Y3CuSnSe7 (P63): calculated and measured properties

Density. Calculations give 5.71 g/cm³ with HSE06, 5.66 g/cm³ with r2SCAN and 5.77 g/cm³ with r2SCAN+rVV10. In the lab it is 5.8564 g/cm³ (hexagonal, calculated from X-ray cell).

Lattice constant a. Calculations give 10.2 Å with r2SCAN and 10.19 Å with HSE06. In the lab it is 10.127 Å (hexagonal).

Lattice constant c. Calculations give 6.474 Å with HSE06 and 6.514 Å with r2SCAN. Experiment gives 6.359 Å (hexagonal).